melt-quenched amorphous InGaZnO4 (quench rate 270 K/ps), Zn atom (bonded to 4 O; 3.33 Å from the defect) at interstitial H (charge +1; as a hydroxyl; nearest metals In at 2.4 Å, In at 2.6 Å, Zn at 2.8 Å, Zn at 2.8 Å and Ga at 2.8 Å)
functional: LAK on r2SCAN geometries
remark: such values missed their lab check; a learned potential made the glass; the sign means little, as η is near 1
nuclear quadrupole coupling constant C_Q of ⁶⁷Zn: -23.9 MHz